First-principles data

Compound; Space group; Case; Functional; Remark; Result
Si_B–H_ad complex in free-standing monolayer h-BN; -; -; r2SCAN+rVV10; "depends on the cell's size; a lower bound, as the guest's own compounds aren't counted; not checked against measurements"; "formation energy when neutral (B-rich, with Si from diamond-structure Si and H from H2 gas) 1.19 eV; formation energy when neutral (N-rich, with Si from diamond-structure Si and H from H2 gas) -1.50 eV"
a-In-Zn-O (cation ratio In:Zn = 5:1); -; O atom (bonded to 4 In at 2.15 to 2.48 Å), defect-free, quenched sample 5; HSE06 on r2SCAN geometries; "such values missed their lab check; a learned potential made the glass; the sign means little, as η is near 1"; quadrupole coupling C_Q of ¹⁷O 1.83 MHz
monoclinic Ga2O3; -; lithium–chlorine complex (Li_{Ga}–Cl_{O}), charge +1, spin 1, on the Ga site with 4 O at a mean 1.84 Å and the O site with 3 Ga at a mean 1.91 Å, about Cs symmetry, nucleus: Ga with 4 O at 1.82 to 1.89 Å, 1.89 Å from the atom with the most spin, mean of 2 alike; PBEsol on HSE06 geometries; -; net spin on the atom (in its Voronoi cell) -0.003 electrons
SiH2N(C(CH3)(NCH3))(CH3)* → Me-amd* + SiH2* on the Co(0001) surface; -; Me-amd: N,N'-dimethylacetamidinate; optB88-vdW//rev-vdW-DF2; not checked against measurements; reaction energy (each species adsorbed separately) 0.05 eV
atomic H adsorbed on Si-terminated tetragonal WSi2(112) precovered with 4.8 F per nm²; -; 1.24 nm² cell; rev-vdW-DF2; this method missed its lab check on clean surfaces; "formation energy (against H2(g)) -0.31 eV; change in adsorption energy from the clean surface (positive if weaker) 0.26 eV"
monoclinic HfO2; P21/c; niobium–lutetium complex (Nb_{Hf}–Lu_{Hf}), charge -1, spin 1/2, about C1 symmetry, nucleus: Nb with 7 O at 2.00 to 2.27 Å, part of the defect and with the most spin; HSE06; "not checked against measurements; the sign means little, as η is near 1"; "quadrupole coupling eQVzz/h of ⁹³Nb -115 MHz; field-gradient asymmetry η 0.98"
α-cristobalite SiO2(101) with 4.9 single silanols per nm²; -; band of the Si-O stretch of OH bonded to Hf and Si (one mode per cell) at the reacting site after the step O-H* + HfCp(NMe2)3 → O-Hf(NMe2)3* + CpH, 1.6 nm² cell; r2SCAN+rVV10; the product may have lower forms; "mean length of the stretching bonds 1.653 Å; Cartesian force constant between the bond's two atoms (along the bond) 22.0 eV/Å²"
substitutional N on an O site near the amorphous Al2O3/amorphous InGa3Zn2O8 interface; -; 5.2 Å into the amorphous Al2O3 from interface 1, at a site bonded to 4 Al; HISS; "one site in one model; not converged with the cell's size; the same calculation in HSE06 missed its lab check"; effective correlation energy U (charge 0) 0.58 eV
gas-phase abstraction from WOF4 by GeH3 to form WOF3 and GeH3F; -; -; ωB97M-V//ωB97X-D3(BJ); "this method missed its lab check on activation energies; strong spin-orbit coupling is left out"; activation enthalpy at 298 K (from separated reactants, doublet path) 26.2 kJ/mol
bare aluminum (111) substrate; -; "band of the bend of CH bonded to two C and Ru (mixed with the bend of CH bonded to two C; the 3rd highest in wavenumber of 6 such; 3 modes per cell) at the reacting site after the step RuCp2 → Ru(C5H5)* + C5H5*, 1.1 nm² cell"; rev-vdW-DF2; "not checked against measurements; the product may have lower forms"; infrared intensity (per cell, field normal to the surface) 0.1 km/mol
non-crystalline SiBCN with 8 atom % H (represented by Si28B24N54C8H10); -; reaction Si-C + CH3OH → Si-OCH3 + H-C of one molecule with one Si-C bond, at one 1.9 Å bond picked as typical, with the attacked Si bonded to 3 N and 1 C, and the leaving C to 2 B and 2 Si at angles of 99°, 107° and 119° to the bond; r2SCAN+rVV10; "the glass is a bond-switching model; this glass's gap and easiest reactions may be those of defects"; zero-point correction to the reaction energy (from the free gas and the empty glass) 0.16 eV
gaseous InBr3; -; name: indium tribromide; binary-encounter-Bethe (BEB) theory on G0W0 levels//ωB97X-D3(BJ); this method missed its lab check; peak total electron-impact ionization cross section 16.2 Å²
reaction MoO2(acac)2* → MoO2(acac)* + acac* on Mo(110) precovered with 4.6 H per nm²; -; 1.75 nm² cell, acac: acetylacetonate; harmonic transition-state theory on optB88-vdW//rev-vdW-DF2; "the same calculation in rev-vdW-DF2 missed its lab check on clean surfaces' barriers; an adsorbed state may be short-lived; the barrier may be too high, as the path starts above the reactants' lowest state; only an estimate, as no saddle converged; may be too fast, as any rise to the separated fragments isn't counted; further bonds break past the saddle"; "log10 of the forward rate constant in s⁻¹ (200 °C) 2.0; log10 of the forward rate constant in s⁻¹ (300 °C) 3.9; log10 of the forward rate constant in s⁻¹ (400 °C) 5.3"
ordered In0.5Ga0.5As; -; recoil event initiated on the arsenic sublattice, CuAu-ordered zinc blende structure, bonded to 2 Ga and 2 In, 144-atom cell at 0 K, kicked about 3° off [111], 70° from pointing at a bonded neighbour, on a line that passes 2.2 Å from the As atom 3.3 Å ahead, one trajectory after a recoil of 9.95 eV; RPBE on r2SCAN geometries; not checked against measurements; energy stored in the relaxed damage 4.60 eV
amorphous In-Ga oxide (In:Ga = 1:1); -; "O atom (bonded to 2 In and 1 Ga; 2.52 Å from the defect) at an O vacancy holding two H (charge +2; as one H on metal and a hydroxyl; the missing O was bonded to 3 In and 1 Ga; nearest metals In at 2.0 Å, In at 2.2 Å, Ga at 2.4 Å, In at 2.8 Å and In at 3.8 Å)"; HSE06 on r2SCAN geometries; "such values missed their lab check; a learned potential made the glass"; quadrupole coupling C_Q of ¹⁷O 3.73 MHz
F-decorated V_N near the interface between Si3N4 and the polar GaN surfaces; -; 5.1 Å into the amorphous Si3N4 from interface 1, the Ga face, (0001), of GaN against Si3N4; r²SCAN; "one site in one model; shallow levels aren't counted"; stable charge across the gap of GaN 2 e